First-principles data

Task: estimate the MACE-MPA-0 (machine-learned potential) result for zinc-blende AlAs (F-43m) (-0.5% biaxial strain in the (111) plane).
Answer: ΔE vs. the undeformed cell 0.611 meV per atom and mean in-plane stress (negative in compression) -0.842 GPa

Task: estimate the LDA result for BaIrPdO6 (P312) (-2.4% biaxial strain parallel to (0001)).
Answer: total magnetic moment per atom 0.30 μ_B/atom

Q: What does r2SCAN give for Mg2HgZn3Se6 (P3m1)?
A: The theoretical density is 5.092 g/cc, the mean nearest-neighbor separation is 2.499 Å, the a is 4.121 Å, the lattice parameter c is 20.38 Å and the Se-site bond length averaged over the 4 nearest neighbours is 2.534 Å.

Task: estimate the PET-OMat-S (machine-learned potential) result for SrPdAl3 (I4mm) (strained +1.12% in shear between [001] and [110]) (remark: without LO-TO splitting).
Answer: highest Γ-point phonon frequency 290 1/cm

Task: estimate the PBEsol result for La3Tl3Se2STe3 (Cm).
Answer: mean atomic volume 32.9 Å^3/atom

Q: What does mBEEF give for HfSc3Ta4Ga4 (I4mm) (-3% [100] uniaxial strain)?
A: The calculated band gap is 0.00 eV.

Task: estimate the vdW-DF2 result for NbRuPdCu (Pmmm).
Answer: mean atomic volume 15.8 Å^3/atom

Task: estimate the HSE06 result for In2SMoO8 (Cmmm).
Answer: calculated direct band gap 1.928 eV and directionally averaged hole effective mass (harmonic mean) 1.812 mₑ

Task: estimate the HSE06 result for Sr2CaBN3 (P4/mmm).
Answer: calculated direct band gap 1.748 eV

Measurements on unstrained BeTe (F-43m) find a band gap of 2.8 eV.
Task: estimate the MS2 result for wurtzite beryllium telluride (P6_3mc) (+2.4% biaxial strain parallel to (0001)).
Answer: calculated band gap 2.53 eV

Q: What does r2SCAN give for PdPt5Fe2 (I4/mmm) (remark: not the ground state)?
A: The formation energy per atom is -0.28 eV per atom.

Q: What does HSEsol give for Ru4As6BiP (Cm) (remark: doubtful: it includes the strain energy of another functional's geometry)?
A: The energy relative to the composition-weighted average of Ru2As3P and Ru2As3Bi in their Pm forms is 14.36 meV per atom.

When unstrained Cu3Sn (orthorhombic Cu3Ti type, Pmmn) is measured, the density is 8.9 g/cm³.
Q: What does r2SCAN give for Cu3Sn (P63/mmc) (+1.5% biaxial strain in the (11-20) plane)?
A: The a is 5.573 Å, the lattice parameter c is 4.302 Å, the theoretical density is 9.035 g/cc, the mean nearest-neighbor separation is 2.606 Å, the minimum first-shell coordination distance d_min of Cu is 2.563 Å and the d_max from Cu to its first coordination shell is 2.998 Å.

Q: What does HSE06 give for magnesium indium selenide (MgIn2Se4) (I-42m) (+0.8% biaxial strain parallel to (110))?
A: The strain along the (110) plane normal is -0.306 %.

Q: What does PBEsol give for YCu4Zn2 (I4/mmm) (+2.25% biaxial strain in the (001) plane)?
A: The mean atomic volume is 14.6 Å^3/atom.

Q: What does PBEsol give for Cd4ZnS4Se (R3m) (+1.2% biaxial strain parallel to (0001))?
A: The calculated direct band gap is 0.969 eV.

Q: What does HSE06 give for CoN (F-43m) (-4.5% uniaxial strain along [110], other dimensions held)?
A: The calculated band gap is 0.00 eV.

Task: estimate the HSE06 result for HgIn4Sb4S (R3m) ([1-100] axis strained by +2%, remaining dimensions unchanged).
Answer: calculated band gap 0.15 eV

Q: What does PBEsol give for NaLaTiO4 (P4/nmm)?
A: The static relative permittivity is 26.9.

Q: What does r2SCAN+D3(BJ)-ATM give for CaZn3SeTe3 (R3m) (-1.6% biaxial strain parallel to (0001))?
A: The mean electronic dielectric constant ε∞ is 6.535 and the directionally averaged long-wavelength refractive index is 2.557.

Task: estimate the PBEsol result for KNaCd2Bi2 (P4mm).
Answer: formation energy per atom -0.27 eV per atom

Task: estimate the r2SCAN result for SrCa5Se6 (C2/m).
Answer: min. optical phonon freq. at Γ (imag. as negative) 100.7 1/cm, Tr(κL)/3 at 300 K 8.043 W/(m·K) and isotopically pure lattice thermal conductivity κ_pure at 300 K, averaged over x, y and z 8.413 W/(m·K)

Task: estimate the rev-vdW-DF2 result for Ti2MoRu (P4/mmm).
Answer: min. optical phonon freq. at Γ (imag. as negative) 143.9 1/cm

Q: What does PBEsol give for Y2ScRh3Ni3In3 (Imm2)?
A: The mean atomic volume is 16.6 Å^3/atom.